Task: estimate the r²SCAN+rVV10 result for a cubic LiBr(100)/tetragonal Bi2OS2(001) junction, coincidence cell 2.
Answer: separation work 0.254 J/m², minimum interfacial distance 2.81 angstrom and potential step due to the interface dipole 0.0114 eV

Q: What does r2SCAN meta-GGA give for orthorhombic Zn5Mn4O9 (Cmc21) (partner: Pt(111), face: (1 0 0))?
A: The r2SCAN work of adhesion to Pt(111) is 1.88 J/m².

Q: What does r2SCAN meta-GGA give for Bi/Ge(100)?
A: The energy per unit interface area is 0.487 J/m².

Q: What does r²SCAN+rVV10 give for a cubic ZrN(100)/cubic LaSn3(100) junction?
A: The separation work is 2.07 J/m², the minimum interfacial distance is 2.37 angstrom and the junction contact potential is -1.11 eV.

Task: estimate the r²SCAN+rVV10 result for a tetragonal WSi2(110)/cubic AlSb(111)B junction, coincidence cell 3.
Answer: minimum interfacial distance 2.36 angstrom and potential step due to the interface dipole 0.394 eV

Q: What does r²SCAN+rVV10 with HSE06 band edges give for a film of monoclinic BiVO4(11-1) on monoclinic BiO2(001)?
A: The valence band offset Ev(BiVO4) − Ev(BiO2) is 1.36 eV and the conduction band offset Ec(BiVO4) − Ec(BiO2) is 2.19 eV.

Q: What does r²SCAN+rVV10 give for a cubic BaF2(110)/tetragonal CuBSe2(110) junction?
A: The separation work is 0.209 J/m², the minimum interfacial distance is 2.93 angstrom and the potential step due to the interface dipole is -0.0794 eV.

Task: estimate the HSE06 + spin-orbit coupling result for the junction between Ga0.125In0.875As and Al0.5625Ga0.4375As0.5Sb0.5, (001) orientation, at the in-plane lattice constant of In0.375Al0.625As.
Answer: conduction band offset Ec(Al0.5625Ga0.4375As0.5Sb0.5) − Ec(In0.875Ga0.125As) 1.16 eV, valence band offset Ev(In0.875Ga0.125As) − Ev(Al0.5625Ga0.4375As0.5Sb0.5) -0.0622 eV, theoretical bandgap of Ga0.125In0.875As 0.376 eV and theoretical bandgap of Al0.5625Ga0.4375As0.5Sb0.5 1.47 eV